Computed values

## GaAl(PO4)2 (C2)
DFT-r2SCAN results
density: 2.78 g/cm³
energy above competing phases: 8 meV/atom
cohesive energy: 5.57 eV/atom